{"compound": "PdKRb", "space_group": "F4̄3m, cubic", "method": "r²SCAN+rVV10", "magnetic moment per atom [Bohr magnetons per atom]": 0.00}
{"compound": "Ni₂NaO₄", "space_group": "P2/m, monoclinic", "method": "r2SCAN", "calculated band gap [eV]": 0.16}
{"compound": "NaReO4", "space_group": "I41/a", "system": "gap: G0W0, wavelength: 589, thickness: 500", "method": "r²SCAN with independent particles and G0W0's gap, at long wavelengths", "static refractive index in the independent-particle approximation": 1.85, "independent-particle birefringence Δn in the long-wavelength limit": 0.008}
{"compound": "GeIBr₂", "space_group": "C2/m, monoclinic", "method": "r²SCAN+rVV10", "V/N [Å³/atom]": 37.7}
{"compound": "NiKCs₂O₃", "space_group": "P2₁/m, monoclinic", "method": "r2SCAN", "V/N [Å³/atom]": 24.2}
{"compound": "Hg₁₃Mn₂Li₂O₃", "space_group": "Cm, monoclinic", "method": "r2SCAN", "mass per unit volume [g/cm³]": 11.44, "cohesive energy of the solid [eV/atom]": 1.87, "total DOS at the Fermi energy [per eV per atom]": 0.24}
{"compound": "GdRb₃F₆", "space_group": "I4/m, tetragonal", "system": "temperature: 1200", "method": "PET-OMat, by heating in classical dynamics", "Ts (first symmetry-changing transition of the MD-averaged structure, universal ML potential) [K]": 338}
{"compound": "LiAgCl2", "space_group": "P63mc", "method": "r²SCAN+rVV10", "formation energy [eV/atom]": -1.37}
{"compound": "Rb2Na8O5", "space_group": "I4/mmm", "method": "PBE", "magnetic moment per atom [Bohr magnetons per atom]": 0.00}
{"compound": "SrGeOsO₅", "space_group": "C2/c, monoclinic", "method": "HSE06", "Eg (HSE06) [eV]": 2.10}
{"compound": "SnV₂Hf", "space_group": "Fm3̄m, cubic", "method": "r2SCAN", "largest site-resolved magnetic moment [Bohr magnetons]": 2.57, "net magnetization [T]": 0.00, "energy advantage of parallel spin alignment over the best alternative arrangement [meV per magnetic atom]": -608}
{"compound": "RhMnP", "space_group": "P4/nmm, tetragonal", "method": "r2SCAN", "calculated band gap [eV]": 0.00}
{"compound": "VTiSr₂O₆", "space_group": "P4/mbm, tetragonal", "method": "r²SCAN+U", "magnetic moment per atom [Bohr magnetons per atom]": 0.00}
{"compound": "SnO", "space_group": "Pca2₁, orthorhombic", "method": "r2SCAN", "r2SCAN electronic dielectric constant": 6.19}
{"compound": "BeLiF₃", "space_group": "P2₁2₁2₁, orthorhombic", "method": "PBE", "magnetic moment per atom [Bohr magnetons per atom]": 0.00}
{"compound": "Cs2Pt", "space_group": "P63/mmc", "method": "HSEsol", "V/N [Å³/atom]": 36.0}
{"compound": "Mg₃Lu", "space_group": "P6₃/mmc, hexagonal", "method": "r2SCAN", "V/N [Å³/atom]": 24.1}
{"compound": "IrCuTe₂", "space_group": "P3m1, trigonal", "method": "r²SCAN+D4", "mass per unit volume [g/cm³]": 9.34, "energy above the convex hull of competing phases [meV/atom]": 256, "total DOS at the Fermi energy [per eV per atom]": 0.29}
{"compound": "PdMoNa₂As₂", "space_group": "Pccm, orthorhombic", "method": "r2SCAN", "mass per unit volume [g/cm³]": 5.49, "cohesive energy of the solid [eV/atom]": 3.44, "total DOS at the Fermi energy [per eV per atom]": 0.06}
{"compound": "Pt₂Xe₃F₁₄", "space_group": "P1, triclinic", "method": "r²SCAN+D4", "mass per unit volume [g/cm³]": 4.98, "energy above the convex hull of competing phases [meV/atom]": 18}
{"compound": "MoCrMnO₆", "space_group": "P4₂nm, tetragonal", "method": "r²SCAN+U", "V/N [Å³/atom]": 10.2}
{"compound": "LaSbO₄", "space_group": "C2/c, monoclinic", "method": "r2SCAN", "formation energy [eV/atom]": -2.54}
{"compound": "NaCuTe", "space_group": "F-43m", "method": "r2SCAN", "mass per unit volume [g/cm³]": 5.48, "energy above the convex hull of competing phases [meV/atom]": 107, "cohesive energy of the solid [eV/atom]": 2.92}
{"compound": "cinnabar (HgS)", "space_group": "P3₂21, trigonal", "method": "DD-RSH-CAM with spin-orbit coupling", "offset of the lowest direct gap above the band gap calculated with DD-RSH-CAM [eV]": 0.07}